When C$_{22}$H$_{18}$Cl$_{4}$O$_{4}$ (space group No. 12) is calculated with r2SCAN+rVV10, the ΔE$_{hull}$ is 230 meV atom⁻¹, the energy of cohesion is 4.97 eV/atom and the density is 1.64 g cm⁻³. We ran r2SCAN+rVV10 on CsLaCdS3 (space group Cmcm) and found that its shortest Cd–S bond length is 2.49 Å, its shortest La–S bond length is 2.90 Å and its shortest Cs–S bond length is 3.52 Å. We ran r2SCAN on ordered Ta$_{1.5}$Nb$_{1.5}$Ru (space group No. 71) and found that its σ$_{abs}$/V for a small spherical nanoparticle in water at λ = 400–700 nm is 11 μm²/μm³ and its σ$_{abs}$/V for a small spherical nanoparticle in water at λ = 700–1350 nm is 3.6 μm²/μm³. When Na$_{2}$GaTiCl$_{6}$ (space group No. 1) is calculated with r2SCAN+U+rVV10, the hole effective density of states (Nv) at 300 K is 5.1e+19 cm⁻³, the splitting between the top valence band and the next same-spin band is 0.94 eV and the energy distance to the opposite-spin VBM is 0.68 eV.